Simulation summary

- MgMo5Te8 (space group F-43m): r²SCAN (remark: doubtful: the gap is so narrow that the bands may be inverted) conduction-band effective mass 1.42 m_e
- Na2MgTiS4 (space group I-42m): r²SCAN conduction-band effective mass 1.41 m_e
- Ga6Al2Se5S3 (space group P3m1), -1.5% biaxial strain in the (0001) plane: HSE06+D3 conduction-band effective mass 0.72 m_e
- PbSnMgSe3 (space group I4mm): PBEsol+SOC (remark: doubtful: the gap is so narrow that the bands may be inverted) conduction-band effective mass 0.15 m_e
- C4H10NO5Re (space group Pca21), at 1.5 GPa: vdW-DF-cx (remark: doubtful) conduction-band effective mass 7.18 m_e
- MgNa2SnS4 (space group I-4), on the lattice of MgNa2SnSe4: MGGAC conduction-band effective mass 0.42 m_e
- YBiO2Te (space group P21/m): LDA (VWN) conduction-band effective mass 0.82 m_e
- Ta2Se5 (space group Pmmn), -1% biaxial strain in the (001) plane: rVV10 conduction-band effective mass 0.46 m_e
- CsLaS2 (space group R-3m): r²SCAN conduction-band effective mass 0.58 m_e
- chalcopyrite CuAlTe2, -3% biaxial strain in the (001) plane: HSE06 (remark: doubtful) conduction-band effective mass 0.36 m_e
- M'-LuTaO4: PBEsol conduction-band effective mass 1.85 m_e
- InAl4P4Sb (space group R3m), +3% biaxial strain in the (0001) plane: HSE06 conduction-band effective mass 0.37 m_e
- Cs2TeO4 (space group I4/mmm): LMBJ conduction-band effective mass 0.90 m_e
- Ga2O3 (space group Cmcm), on the lattice of Al2O3: r²SCAN conduction-band effective mass 0.27 m_e [expt.: unstrained Ga2O3 (β, C2/m): electron mass = 0.28 m_e (single crystal, approximate)]
- RbAgC2 (space group P42/mmc): LDA (remark: doubtful: it relaxed to a cell whose proportions differ from the given one's by over 8%) conduction-band effective mass 0.33 m_e
- HgPbS2 (space group P-4m2): WC conduction-band effective mass 0.27 m_e
- ordered Cd0.25Zn0.75O (space group R-3m): PBEsol+D3 conduction-band effective mass 0.15 m_e
- RbKPb2Sb2 (space group P3m1): r2SCAN+SOC (remark: doubtful: the gap is so narrow that the bands may be inverted) conduction-band effective mass 0.20 m_e
- C8H7NO2 (space group P21): LDA conduction-band effective mass 4.20 m_e
- BaTl2Se2O8 (space group R-3m): LDA conduction-band effective mass 0.75 m_e
- C2CdN2Se2 (space group P21/c): r2SCAN+D3(BJ) (remark: doubtful) conduction-band effective mass 0.98 m_e
- Fr4MgP2 (space group R-3m): HSE06 conduction-band effective mass 0.21 m_e
- WMoAs2Br2 (space group P3m1): TASK conduction-band effective mass 0.58 m_e
- BaCdPCl (space group R3m): TM conduction-band effective mass 0.18 m_e
- KRbCd2Ir2Cl12 (space group C2): PBEsol (remark: doubtful) conduction-band effective mass 4.23 m_e
- RbCuF6 (space group R-3m): HSE06 (remark: doubtful) conduction-band effective mass 3.33 m_e
- Li4Sr4As3P (space group Pm), at 2 GPa: r²SCAN conduction-band effective mass 0.50 m_e
- PbCaSn2O6 (space group P4/mmm): AM05 conduction-band effective mass 0.20 m_e
- CuNCO (space group P21/m): r2SCAN+D3(BJ) conduction-band effective mass 1.43 m_e
- CdLi2SiTe4 (space group I-42m): PBEsol (remark: doubtful) conduction-band effective mass 0.23 m_e
- Mg3Cd4Se7 (space group R3m), on the lattice of Mg3Zn4Se7: PBEsol conduction-band effective mass 0.13 m_e
- Pb5S2SeTe2 (space group C2/m): r²SCAN (remark: doubtful) conduction-band effective mass 0.16 m_e